GGA-PBEsol predicts that SnGeSi8 (No. 1) has a density of 3.219 g/cm³, a mean distance to the nearest neighbour of 2.379 Å, a lattice constant a of 5.563 Å, a lattice constant b of 6.804 Å, a lattice constant c of 6.806 Å and a mean distance from Ge to its 4 nearest neighbours of 2.404 Å. GGA-PBEsol gives La2Pd2Pt2Ga3Al3 (No. 164) a density of 8.954 g/cm³, a mean distance to the nearest neighbour of 2.694 Å, a lattice constant a of 5.448 Å, a lattice constant c of 8.449 Å, a mean distance from Pd to its 6 nearest neighbours of 2.634 Å and a mean distance from Pt to its 6 nearest neighbours of 2.634 Å. GGA-PBEsol predicts that Hf3ZrSi4C8 (No. 8) has a density of 6.870 g/cm³, a mean distance to the nearest neighbour of 1.954 Å, a lattice constant a of 21.63 Å, a lattice constant b of 3.290 Å, a lattice constant c of 5.817 Å and a β of the conventional cell of 102.8 °. GGA-PBEsol gives Pt6Ta2Si (platinum tantalum silicide) (No. 174) a density of 18.76 g/cm³, a mean distance to the nearest neighbour of 2.619 Å, a lattice constant a of 7.515 Å, a lattice constant c of 2.824 Å and a mean distance from Ta to its 3 nearest neighbours of 2.708 Å. GGA-PBE predicts that tetrataenite (FeNi) has a density of 8.410 g/cm³, a mean distance to the nearest neighbour of 2.514 Å, a mean distance from Ni to its 12 nearest neighbours of 2.519 Å and a mean distance from Fe to its 12 nearest neighbours of 2.519 Å. Measurements on FeNi (tetrataenite, P4/mmm) find a density of 8.275 g/cm³ (calculated from cell). GGA-PBE predicts that TaNbAs3P (No. 8) has a density of 8.217 g/cm³, a mean distance to the nearest neighbour of 2.588 Å, a lattice constant a of 9.296 Å, a lattice constant b of 3.377 Å, a lattice constant c of 13.75 Å and a β of the conventional cell of 97.30 °. GGA-PBE gives Sn3Ge (tin germanide) (No. 115) a density of 5.362 g/cm³, a mean distance to the nearest neighbour of 2.755 Å, a mean distance from Ge to its 4 nearest neighbours of 2.725 Å and a mean distance from Sn to its 4 nearest neighbours of 2.804 Å. PBE+D3(BJ) predicts that Sb4Se3SI4 (No. 6) has a density of 5.775 g/cm³, a mean distance to the nearest neighbour of 2.792 Å, a lattice constant a of 8.580 Å, a lattice constant b of 4.096 Å, a lattice constant c of 10.34 Å and a β of the conventional cell of 90.40 °. GGA-PBE predicts that ZnCd2S3 (zinc cadmium sulfide) (No. 36) has a density of 4.465 g/cm³, a mean distance to the nearest neighbour of 2.429 Å, a lattice constant a of 12.24 Å, a lattice constant b of 7.071 Å, a lattice constant c of 6.638 Å and a mean distance from Cd to its 4 nearest neighbours of 2.567 Å. PBE+D3(BJ) gives BiNbTe3Se (Pmn21) a density of 7.315 g/cm³, a mean distance to the nearest neighbour of 2.753 Å, a lattice constant a of 3.728 Å, a lattice constant b of 7.419 Å, a lattice constant c of 12.54 Å and a mean distance from Te to its nearest neighbour of 2.801 Å. GGA-PBEsol gives Ti2C (I41/amd) a density of 4.580 g/cm³, a mean distance to the nearest neighbour of 2.084 Å and a mean distance from C to its 6 nearest neighbours of 2.101 Å. GGA-PBE predicts that Ge3Sn3N8 (No. 5) has a density of 6.078 g/cm³, a mean distance to the nearest neighbour of 1.906 Å, a lattice constant a of 10.11 Å, a lattice constant b of 7.253 Å, a lattice constant c of 7.070 Å and a β of the conventional cell of 133.7 °. GGA-PBE gives Ni4P2SbAsS4 (No. 1) a density of 5.550 g/cm³, a mean distance to the nearest neighbour of 2.269 Å, a lattice constant a of 5.703 Å, a lattice constant b of 5.704 Å, a lattice constant c of 5.717 Å and a mean distance from As to its 4 nearest neighbours of 2.395 Å. GGA-PBE predicts that Al3InO6 (aluminum indium oxide) (No. 7) has a density of 5.121 g/cm³, a mean distance to the nearest neighbour of 1.916 Å, a lattice constant a of 5.003 Å, a lattice constant b of 5.149 Å, a lattice constant c of 8.857 Å and a β of the conventional cell of 124.0 °. PBE+D3(BJ) predicts that WHf2MoSe8 (tungsten hafnium molybdenum selenide) (No. 25) has a density of 8.108 g/cm³, a mean distance to the nearest neighbour of 2.576 Å, a lattice constant a of 3.419 Å, a lattice constant b of 12.61 Å, a lattice constant c of 6.026 Å and a mean distance from Mo to its 6 nearest neighbours of 2.562 Å. r²SCAN predicts that CaCu2Pt3 (Cmmm) has a density of 12.45 g/cm³, a mean distance to the nearest neighbour of 2.644 Å, a lattice constant a of 5.054 Å, a lattice constant b of 9.239 Å, a lattice constant c of 4.299 Å and a mean distance from Cu to its 6 nearest neighbours of 2.568 Å.